Simulation summary

crystal & case & theory & d(Sn–F) [Å] & shortest tin–hydroxide bond length [Å] & max. tin–hydroxide bond length r(Sn–OH) [Å] \\
\hline
[SnF(OH)$_{5}$]²⁻ dissolved in water & singlet state, octahedral geometry & B3LYP-D4/C-PCM with no outer waters & 2.076 & 2.073 & 2.087 \\